{"formula": "Nb6As5P", "sg": "C2", "case": "+3% biaxial strain in the (001) plane, other dimensions held", "xc": "PET-OMAD-S (machine-learned potential)", "E_strained − E_unstrained [meV atom⁻¹]": 33.56, "mean in-plane stress σ_∥ (positive = tensile) [GPa]": 9.912}
{"formula": "Fe₂CoNi", "sg": "P2/m, monoclinic", "xc": "PET-OMat-S (machine-learned potential)", "volume per atom [Å³/atom]": 11.3}